First-principles data

The 11 O atoms (those within 4 Å of the defect) at an O vacancy (charge +2; the missing O was bonded to 3 Ga and 1 Zn; nearest metals Ga at 2.4 Å, Ga at 2.4 Å, Ga at 2.5 Å, Zn at 2.7 Å and Zn at 3.0 Å) in amorphous GaZnO_x (Ga/Zn = 2/1) was studied in r2SCAN (remark: not checked against measurements; a learned potential made the glass; includes a lasting rearrangement of the glass; without the cell's charged background, about 0.2 eV higher per unit of positive charge), where its average O 1s XPS binding-energy shift (initial-state approximation, referenced to the same atoms without the defect) equals 0.19 eV.

Within PBEsol, amorphous-phase Ti₃₆W₂₄N₄₀ (prepared by the melt-quenching technique) (remark: its elements have begun to separate, so it may depend on the cell's size; a learned potential made the glass) is found to have a typical W–W nearest-neighbor distance of 2.61 angstrom, a typical distance from W to its nearest Ti neighbor of 2.74 angstrom, a typical distance from W to its nearest N neighbor of 2.04 angstrom, a typical Ti–Ti nearest-neighbor distance of 2.78 angstrom, a typical distance from Ti to its nearest N neighbor of 1.99 angstrom and a typical N–N nearest-neighbor distance of 2.69 angstrom.

Within r²SCAN+rVV10//rev-vdW-DF2, oxygen adatom on N(CH₃)₂-precovered molybdenum (321) (3.6 × 10¹⁴ N(CH₃)₂ per cm²) (supercell area of 1.11 nm²) (remark: the same calculation in rev-vdW-DF2 missed its lab check on clean surfaces) is found to have a formation energy relative to H₂O(g) and H₂(g) of -1.84 eV and a change in adsorption energy relative to the clean surface (positive = weaker binding) of 0.11 eV.

Within HSE06, a Hf atom (bonded to 6 O at 1.92 to 2.24 Å; 2.4 Å from the defect's centre; 2.3 Å into the amorphous HfO2 from the SiO2/HfO2 interface nearest the channel's upper face) at an O vacancy (charge +2; 1.1 Å into the amorphous HfO2 from the SiO2/HfO2 interface nearest the channel's upper face) in a stack of (001) silicon with HfO₂ over an interlayer of SiO₂ (remark: one small model of the interface; includes a wider rearrangement of the stack) is found to have a Hf IAO charge (ground state) of 1.53 e.

The band of the antisymmetric Si-C stretch of CH3 bonded to Si (mixed with the Al-O stretch of OH bonded to two Al; 2 modes per cell) at the reacting site before the step O-SiMe3* + Al2Me6 → O-Al2Me5* + SiMe4 (earlier: SiMe3(NMe2) binds at O-H and loses NMe2 as HNMe2) on hydroxylated α-Al₂O₃(0001) slab bearing 15.3 bridging OH per square nanometer of surface (1.4 nm² surface cell) was studied in PBEsol (remark: such values missed their lab check in r2SCAN+rVV10), where its intensity-weighted band center in the harmonic approximation equals 644 1/cm.

Within r2SCAN, an O atom (bonded to 1 In and 2 Ga; 3.05 Å from the defect) at an O vacancy with one H 2.5 Å away (charge -1; as H on metal; the missing O was bonded to 2 In and 2 Zn; the metals nearest to the vacant site are In at 1.7 Å, Zn at 1.8 Å, In at 2.1 Å, Zn at 2.3 Å and Ga at 3.4 Å) in low-density a-InGaZnO₄ model with ρ = 5.24 g·cm⁻³ (remark: such values missed their lab check; a learned potential made the glass; it may ionize in a larger cell; metals trap two of the electrons, and in HSE06 such forms are almost never as stable as charge +1) is found to have a ¹⁷O quadrupolar coupling constant C_Q of 4.96 MHz and an EFG tensor asymmetry of 0.37.

CH₃CC* on Al/Ni-terminated NiAl(110) precovered with 5.3 Al(CH₃)/nm² (supercell area of 0.94 nm²) was studied in optB88-vdW//rev-vdW-DF2 (remark: the same calculation in rev-vdW-DF2 missed its lab check on clean surfaces), where its formation energy relative to CH₄(g) and H₂(g) equals 3.68 eV and its change in adsorption energy relative to the clean surface (positive = weaker binding) equals 0.17 eV.

Within r2SCAN, a Zn atom (bonded to 3 O; 3.65 Å from the defect) at interstitial H (charge +1; as a hydroxyl; nearest metals Zn at 2.4 Å, Zn at 2.6 Å, Ga at 2.6 Å, In at 2.8 Å and Ga at 2.8 Å) in amorphous In-Ga-Zn oxide (In:Ga:Zn = 1:1:2) (remark: such values missed their lab check; a learned potential made the glass) is found to have a ⁶⁷Zn C_Q of 53.5 MHz and an EFG tensor asymmetry of 0.13.

The reaction O-H* + SiH3Cl → O-SiH3* + HCl (first ligand exchange) on hydroxylated α-cristobalite SiO₂(101) (single silanols, 4.9 OH/nm²) (cell area 1.63 nm²) was studied in transition-state theory on HSE06-D3(BJ)//r²SCAN+rVV10 with a CCSD(T) cluster correction (remark: r2SCAN+rVV10 missed its lab check on barriers), where its log10(k/s⁻¹) from the adsorbed state at 300 °C equals 3.9 and its log10(k/s⁻¹) from the adsorbed state at 400 °C equals 5.0.

Within rev-vdW-DF2, the band of the rock of CH3 bonded to Si (the higher in wavenumber of 2 such; 3 modes per cell) at the reacting site after the step O-H* + SiMe3(NMe2) → O-SiMe3* + HNMe2 on hydroxylated hexagonal La2O3(0001), with 10.0 OH per nm² (1.2 nm² cell) (remark: not checked against measurements; one of several forms of this termination; the product may have lower forms) is found to have an out-of-plane IR intensity per cell of 2.6 km/mol.

The P–vacancy complex (P_Si–V_Si) in zinc blende silicon carbide (3C polytype, charge 0, spin 3/2, about Cs symmetry, nucleus: P with 4 C at 1.75 to 1.84 Å, part of the defect, 4.91 Å from the atom with the most spin) was studied in HSE06 (remark: the isotropic part lacks core polarization), where its ³¹P Fermi contact hyperfine constant equals -14.9 MHz and its ³¹P anisotropic hyperfine coupling constant b (A∥ = a + 2b) equals -0.45 MHz.

heavily doped GaSb (F-43m) with 1.56% substitution of Ga by Cd ([Cd] = 2.7×10²⁰ cm⁻³) (regular array of uncharged dopant atoms, r2SCAN+rVV10-optimized cell of the undoped host, spin-orbit effects omitted) was studied in r2SCAN (remark: the same calculation in HSE06 missed its lab check), where its computed change in the gap between the host-like VBM and CBM on doping equals -0.027 eV.

Within PBEsol on r²SCAN geometries, Ir dissolved in cubic titanium monocarbide (TiC) in Fm3̄m (chemical potentials bounded by the elemental phases or spontaneous vacancy formation, competing compounds not considered) (remark: not checked against measurements) is found to have an equilibrium interstitial diffusion activation energy Q in the Ti-rich limit, measured from its lowest-energy site of 6.91 eV and an equilibrium interstitial diffusion activation energy Q in the C-rich limit, measured from its lowest-energy site of 7.58 eV.

Within rev-vdW-DF2, AlH(CH₃)₂* → AlH(CH₃)* + CH₃* on Cl-precovered, Al-terminated Al₃Ti(110) (10.0 Cl/nm²) (supercell area of 1.4 nm²) (remark: this method missed its lab check on clean surfaces' barriers; the surface itself rearranges; an adsorbed state may be short-lived; the layer has a lower arrangement that the search missed; may include a further rebuilding of the surface; only an estimate, as no saddle converged) is found to have an activation energy from the adsorbed reactant of 1.08 eV.

An O atom (bonded to 1 Al at 2.01 Å, 1 Ti at 2.03 Å and 2 Hf at 2.09 to 2.12 Å; 2.4 Å from the defect's centre; 1.5 Å into the monoclinic HfO2(001) from the electrode's outer plane) at interstitial H (1.8 Å into the monoclinic HfO2(001) from the electrode's outer plane) in a stack of monoclinic HfO₂(001) sandwiched between Ti₃AlC(001) electrodes was studied in LAK ΔSCF on r²SCAN geometries (remark: atoms' shifts narrowly missed their lab check; one small model of the interface; the stack's own moments are left out), where its O 1s chemical shift relative to the same atom in the absence of the defect equals 0.29 eV.

Zn at the coincidence interface of Cu(111) with C-terminated 3C-SiC(-1-1-1) (substituting on the most compressed Cu site, one solute atom per 0.72 nm², matched at 13:9 surface cells, rotated by 13.9°, SiC strained by -1.4% and -1.4%) was studied in r2SCAN (remark: not checked against measurements; an idealized interface, with no sites tried inside the SiC), where its solute segregation energy, referenced to a substitutional site in bulk Cu (negative values favour segregation) equals -0.07 eV.

Within binary-encounter-Bethe (BEB) theory on G0W0 levels//ωB97X-D3(BJ), gaseous CrO2(OH) (name: hydroxodioxochromium) (remark: not checked against measurements) is found to have a total electron impact ionisation cross-section at 12 eV of 0.0346 Å², a total electron impact ionisation cross-section at 15 eV of 0.606 Å², a total electron impact ionisation cross-section at 20 eV of 2.24 Å², a total electron impact ionisation cross-section at 30 eV of 4.67 Å², a total electron impact ionisation cross-section at 50 eV of 7.13 Å² and a total electron impact ionisation cross-section at 70 eV of 8.04 Å².

Within r²SCAN+rVV10, antipolar o-HfO₂ (Pbca) with 9.38% of cation sites occupied by Y and 9.38% by V (fully relaxed Hf₂₆Y₃V₃O₆₄ supercell, one special quasi-random structure) is found to have an effective coordination number of Y of 6.8, a d_mean(Y), bond length of 2.259 angstrom, an effective coordination number of Hf of 6.8, a d_mean(Hf), bond length of 2.130 angstrom, an effective coordination number of V of 5.1 and a d_mean(V), bond length of 1.903 angstrom.

A Ga atom (bonded to 4 O; to 5 O without the defect; 2.66 Å from the defect) at an O vacancy holding two H (charge +2; as one H on metal and a hydroxyl; the missing O was bonded to 1 In, 2 Ga and 1 Zn; nearest metals Ga at 1.7 Å, Zn at 2.0 Å, In at 2.2 Å, Ga at 2.9 Å and In at 3.8 Å) in amorphous phase of In-Ga-Zn-O with 2:1:1 cation stoichiometry was studied in r2SCAN (remark: not checked against measurements; a learned potential made the glass; without the cell's charged background, about 0.2 eV higher per unit of positive charge; with the core hole its sign may differ), where its initial-state ΔBE(Ga 1s) vs. the Ga mean in the defect-free film equals 0.25 eV and its initial-state Ga 1s core-level shift (CLS) from the same atom's binding energy in the pristine structure equals -0.06 eV.

Interstitial Ru in 2H-MoTe2 in P63/mmc was studied in HSE06, where its dNN(Ru–Mo) at q = +1 equals 2.59 angstrom, its dNN(Ru–Te) at q = 0 equals 2.59 angstrom, its dNN(Ru–Mo) at q = -1 equals 2.41 angstrom and its dNN(Ru–Mo) at q = -2 equals 2.38 angstrom.

Within LAK on r²SCAN geometries, heavily doped InP (F-43m) with 1.56% substitution of P by Sb ([Sb] = 3.1×10²⁰ cm⁻³) (regular array of uncharged dopant atoms, r2SCAN+rVV10-optimized cell of the undoped host, spin-orbit effects omitted) (remark: not checked against measurements) is found to have a CB group velocity divided by that of the pristine host, corrected for supercell folding and taken at the level one electron per impurity atom would reach of 1, a Bloch spectral weight of the unfolded CB where EF would lie if each dopant donated one electron of 98 %, a Sb-projected weight of the conduction band at the EF expected for one electron per dopant of 0.3 % and a percentage contribution of the replaced atom to the undoped conduction band, at the level it would fill to if each dopant gave one electron of 0.6 %.

the formation of CHCHCHCHCH(ad) from an adsorbed Cp ligand on (111)-oriented copper was studied in r²SCAN+rVV10//rev-vdW-DF2 (remark: not checked against measurements), where its surface reaction energy ΔE, each adsorbate in its own cell equals 1.31 eV.

Within ωB97M-V//r²SCAN+rVV10, the reaction CBr4(g) → CBr3* + Br* (dissociative adsorption; CBr3 goes to the Al adatom and Br to the N rest atom) at an adatom and the nearest rest atom (bare Al and bare N) on clean AlN(000-1)-2×2 with Al adatoms (1.00 nm² cell) (remark: not checked against measurements) is found to have a reaction energy ΔE, separated reactants → product of -2.76 eV.

Within r2SCAN, an O atom (bonded to 1 In and 2 Ga; 2.68 Å from the defect) at an O vacancy (charge 0; the missing O was bonded to 3 Ga; nearest metals Ga at 1.5 Å, Ga at 1.6 Å, Ga at 2.6 Å, In at 3.1 Å and Ga at 3.4 Å) in amorphous InGaO_x (In/Ga = 1/2) (remark: such values missed their lab check; a learned potential made the glass) is found to have a ¹⁷O quadrupolar coupling constant C_Q of 5.37 MHz and an EFG tensor asymmetry of 0.43.